At the DFT-r2SCAN level, tetragonal Ti4NbBi4 [I4/m] shows an energy of formation of -0.2 eV/atom.
According to r2SCAN+rVV10 shifted to the HSE06 gap, rhombohedral TlAsO3 [R-3] has a refractive index at 589 nm (across c) of 2.16 and a refractive index at 589 nm (along c) of 2.18.